Task: estimate the vdW-DF result for Y₄SnSiS₂ (space group I4̄m2, No. 119).
Answer: electronic DOS in a window of about ±0.4 eV centered on the Fermi energy 0.262 states/eV per atom

Q: What does r²SCAN give for Fr₂NaLi₃P₂ (space group Pm, No. 6)?
A: The alloy formation enthalpy from the Pmmn parent compounds FrNa₂P and FrLi₂P is 27.95 meV atom⁻¹.